Within r2SCAN+rVV10, monoclinic Sc₂ClF₅ (space group C2/m) is found to have a density of 2.92 g/cm³ and a cohesive energy of 5.69 eV/atom. Within r2SCAN, orthorhombic lithium zinc vanadate (space group I2₁2₁2₁) is found to have a density of 3.75 g/cm³, an energy above competing phases of 17 meV/atom and a cohesive energy of 5.03 eV/atom. Measurements on LiZnVO4 (spinel, Fd-3m) find a density of 4.34 g/cm³ (high-pressure spinel form, X-ray density). monoclinic LiV₂SiO₆ (space group C2) was studied in r2SCAN+U, where its density equals 3.79 g/cm³. scheelite-type sodium perrhenate was studied in HSE06, where its calculated band gap equals 4.98 eV. orthorhombic HoNiSi (space group Pnma) was studied in r2SCAN, where its formation energy equals -0.86 eV per atom. tetragonal KMn₂Zn₂As₃ (space group P4mm) was studied in HSE06, where its volume equals 22.9 Å³ per atom. CsLi4Cl5 (space group I-4) was studied in r2SCAN+rVV10, where its density equals 2.37 g/cm³ and its cohesive energy equals 3.49 eV/atom. tetragonal Cs₄Au₂O (space group I4̄2m) was studied in r2SCAN+rVV10, where its calculated band gap equals 1.40 eV. orthorhombic Rb₂NaNiO₃ (space group Amm2) was studied in r2SCAN, where its magnetic moment equals 0.00 μB per atom. Within r2SCAN, triclinic V₇O₁₅ (space group P1) (remark: the magnetic order is undecided) is found to have a largest atomic moment of 1.27 μB, a magnetisation of 0.11 T, a size of the spin polarisation at Fermi level of 100 % and a lead of parallel spins over the best other order of -5 meV per magnetic atom. Within r2SCAN+rVV10, tetragonal RbNaCaCl₄ (space group P4₁22) is found to have a density of 2.38 g/cm³, an energy above competing phases of 70 meV/atom and a cohesive energy of 3.78 eV/atom. SrCrSb (space group P4/nmm) was studied in r2SCAN+rVV10, where its density equals 5.32 g/cm³, its energy above competing phases equals 79 meV/atom and its cohesive energy equals 3.52 eV/atom. hexagonal CaAs (space group P6̄2m) was studied in PBE, where its calculated band gap equals 0.00 eV. trigonal erbium oxyselenide (space group P3̄m1) was studied in r2SCAN, where its formation energy equals -3.47 eV per atom. orthorhombic bismuth titanate (space group Fmm2) was studied in PBE, where its formation energy equals -2.08 eV per atom. Within r2SCAN, trigonal ordered Cs₀.₅K₁.₅Se (space group P3̄m1) is found to have a density of 2.75 g/cm³, an energy above competing phases of 34 meV/atom and a cohesive energy of 2.65 eV/atom. NaEuOs4P4 (space group Cmmm) was studied in r2SCAN, where its magnetic moment equals 0.68 μB per atom. tetragonal CaRu₂Os₂B₄ (space group P4̄m2) was studied in PBE, where its shear modulus equals 76 GPa and its Young's modulus equals 205 GPa. NdBr2F (space group P63/mmc) was studied in r2SCAN+rVV10, where its density equals 5.25 g/cm³ and its energy above competing phases equals -16 meV/atom. Sc3Be2Si4 (space group P-62m) was studied in r2SCAN, where its calculated band gap equals 0.00 eV. Within r2SCAN, B2O3 (space group I213) is found to have a formation energy of -2.50 eV per atom. Experimentally, B2O3 (amorphous) has a formation enthalpy of -299.84 kcal/mol, or -2.6005 eV/atom (298 K, glass). monoclinic yttrium oxytungstate (space group P2₁) was studied in PBE, where its magnetic moment equals 0.00 μB per atom. Within r2SCAN, KTiF4 (space group Cmcm) is found to have a density of 2.87 g/cm³, an energy above competing phases of -21 meV/atom and a cohesive energy of 5.03 eV/atom. Within r2SCAN, cubic CaMgSn (space group F4̄3m) is found to have a magnetic moment of 0.00 μB per atom.